With rev-vdW-DF2, we obtain for GaEt3 adsorbed on bare W(110) (intact molecule, surface coverage 0.88 nm^-2) (remark: at best metastable, as a reacted form is lower in r2SCAN+rVV10) a shortest bond from adsorbate Ga to surface W of 2.71 Å.

Calculations on the reaction C5H5* + H* → CpH (ligand's removal by adsorbed hydrogen; following CpH → C5H5* + H*) on Rh(111) clean surface (surface cell area 0.99 nm²) with rev-vdW-DF2//r2SCAN+rVV10 (remark: not checked against measurements; its electronic state is in doubt; r2SCAN+rVV10's magnetism here may be an artefact) yield a reaction energy ΔE_r to the isolated products of 2.89 eV, a ΔE_rxn (adsorbed products, before desorption) of 0.66 eV and a desorption energy of the volatile product of 2.23 eV.

With unimolecular rate theory on ωB97M(2)//PBE0-D3(BJ), we obtain for gaseous Al(CH3CH(CH3)O)(C2H5)2 (10 Pa in a N2 background of 100 Pa) (remark: the same calculation in ωB97M-V missed its lab check on main-group rates) a decadic logarithm of the overall unimolecular decomposition rate by single-step reactions, in s⁻¹, at 100 °C of -9.7, a decadic logarithm of the overall unimolecular decomposition rate by single-step reactions, in s⁻¹, at 200 °C of -4.9, a decadic logarithm of the overall unimolecular decomposition rate by single-step reactions, in s⁻¹, at 300 °C of -1.7, a decadic logarithm of the overall unimolecular decomposition rate by single-step reactions, in s⁻¹, at 400 °C of 0.6 and a temperature giving a total first-order rate constant of 0.01 s⁻¹ for one-step unimolecular decomposition of 290 °C.

Calculations on the recoil ejection of F from the surface of amorphous HfO2 with 6.7 OH per nm², then modified (OH replaced by F: 0.8 per nm²) (outward normal impulse on an outermost fluorine atom bound to 1 surface hafnium atom, recoil energy 8.367 eV, one trajectory in a 1.19 nm² simulation cell at 0 K) with r2SCAN molecular dynamics (remark: the fragment may still share charge with the slab where its flight was stopped; a learned potential made the glass) yield a vertical rise Δz of F at 5.97 fs of 0.54 Å, a vertical rise Δz of F at 12.51 fs of 1.07 Å, a vertical rise Δz of F at 18.52 fs of 1.52 Å, a vertical rise Δz of F at 26.44 fs of 2.05 Å, a vertical rise Δz of F at 35.11 fs of 2.58 Å and a vertical rise Δz of F at 42.61 fs of 3.01 Å.

With transition-state theory on optB88-vdW//r2SCAN+rVV10, we obtain for the reaction O-H* + MoCp2H2 → O-MoH2(C5H5)* + CpH (MoCp2H2 = bis(cyclopentadienyl)dihydridomolybdenum) at a full inhibitor layer of acetic acid (bound by AcOH + OH* → C2H3O2* + H2O; 5.4 per nm²), less one molecule per cell, on amorphous Al2O3 with 7.2 OH per nm² (1.11 nm² cell, gas at 10 Pa) (remark: not checked against measurements; a higher saddle may lie on the way; an unconfirmed saddle; one patch of a glass that a learned potential made; the reference layer relaxed to a lower form; the slab has a lower form; with estimated vibrations) a log10 k_fwd (k_fwd in s⁻¹, adsorbed reactant) at 250 °C of -23.6.

With ωB97M-V//ωB97X-D3(BJ), we obtain for the gas-phase dissociation NbO(OMe) → NbO + OCH3 (remark: not checked against measurements) a ΔE_diss(0 K) of 4.17 eV.

With harmonic transition-state theory on r2SCAN+rVV10//rev-vdW-DF2, we obtain for CHCO(ads) → CH(ads) + CO(ads) on Ir(211) (remark: the same calculation in rev-vdW-DF2 missed its lab check on barriers) a log10(k_f/s⁻¹) at 200 °C of 7.9, a log10(k_f/s⁻¹) at 300 °C of 9.0, a log10(k_f/s⁻¹) at 400 °C of 9.8 and a common logarithm of the rate constant of the back reaction in s⁻¹ per site, at 300 °C and unit coverages of -2.5.

Calculations on the point defect Ca_{i} in diamond cubic silicon (Fd-3m, no. 227) (ground-state structure at each charge state q) with hybrid DFT (HSE06) yield a relaxation volume at charge +1, Fermi level at the top of the valence band of 21.2 Å³, a trace of the relaxation volume tensor for q = +1, E_F at the CBM of 18.3 Å³, a strain derivative of the defect formation energy, dE_f/dε, for biaxial tension in the (001) plane, q = +1, E_F at the VBM of -163 meV/%, a minimum ∂E_form/∂ε over orientations, uniaxial tension along [110] with lateral relaxation, charge state +1, Fermi level at E_v of -77 meV/% and a max. dE_f/dε over orientations (uniaxial stress ∥ [110], tensile ε > 0, q = +1, E_F = E_VBM) of -75 meV/%.

With ωB97X-D3(BJ), we obtain for gaseous In(OH2) (name: aquaindium) an interatomic distance d(In-O) of 2.643 Å.

With HSE06 at r2SCAN's lattice, we obtain for the point defect C_{Si} in alpha-quartz silica (q = +1, point group C1) a mean separation of the defect's carbon atom from 3 neighbouring oxygen atoms of 1.274 Å.

Calculations on CH3NH2* → CH3* + NH2* on Al/Co-terminated CoAl(110) with r2SCAN+rVV10//rev-vdW-DF2 (remark: the same calculation in rev-vdW-DF2 missed its lab check; the slab's lower magnetic state isn't used) yield a barrier height from the adsorbed reactant to the transition state of 2.19 eV and an apparent activation barrier, referenced to the gas-phase reactant of 0.90 eV.

With r2SCAN+rVV10, we obtain for wz-Al0.75Sc0.25N with a cation-site La concentration of 12.5% (zero pressure, one Al30Sc12La6N48 SQS, single-domain state) a clamped-ion e33 of -0.61 C m⁻², an internal-strain term of e33 of 2.81 C m⁻² and a clamped-ion elastic constant C33 of 347 GPa.